Computed values

1. GaTeY₂ (Cmcm): r2SCAN+SOC density of states within about 0.2 eV of the Fermi energy 0.599 states/eV per atom
2. Hf2Sn (I4/mmm), (001) surface, 4.8 Å film: PET-OMAD-S (machine-learned potential) γ_surf 2.35 J m-2
3. CuPt₇ (Fm3̄m), Ti(Pt) defect (next to 2 Cu and 10 Pt), 1 in 28: PET-OMat-S (machine-learned potential) ΔE_sub -3.28 eV
4. ordered Ta₀.₈Nb₀.₂N (Cm): DFT (PBEsol) density of states within about 0.4 eV of the Fermi energy 0.093 states/eV per atom
5. AgCuNiSn (P21/m): HSE06 hybrid DFT calculated VBM–CBM gap 0.00 eV
6. Ta₅TiW₆(001) surface (Immm), 6.8 Å film: r2SCAN+SOC density of states within about 0.2 eV of the Fermi energy 1.007 states/eV per atom
7. Mg₂Pt₃Zr (P3̄m1): HSE06 hybrid DFT density of states within about 0.4 eV of the Fermi energy 0.395 states/eV per atom
8. NbCrN (P4/nmm), (110) surface, 6.4 Å film: DFT (PBEsol) density of states within about 0.2 eV of the Fermi energy 0.639 states/eV per atom